Calculated properties

Formula & Symmetry & System & Functional & Volume per atom [Å^3/atom] \\
\hline
Ni0.75Cu0.25WO4 & P2/c & random alloy & r2SCAN+U & 11 \\
FeSi$_{1-x}$Ti$_x$ (x = 0.767) & Pm-3m & random alloy & DFT (r2SCAN) & 12 \\
AgHg2InSe4 & I-42m & - & r2SCAN+rVV10 & 28 \\
Cr$_x$Mn$_{1-x}$As (x = 0.75) & P6$_3$/mmc & random alloy & DFT (r2SCAN) & 17 \\